Calculated properties

compound, system, method, remark, "ΔE_removal at the most favorable site found, with any ligands drawn from the surface [eV]"
"Cu(111) slab, initially bare, with S surface coverage of 6.1 atoms per square nanometre", "removal of one surface atom as Cu(g), 0.66 nm² cell", rev-vdW-DF2//r2SCAN+rVV10, not checked against measurements; an upper bound, 4.07